Computed values

Within AM05, the (101) surface of Ag3Cu2 (space group P4/nmm) (5.6 Å film) is found to have a computed bandgap energy of 0.00 eV.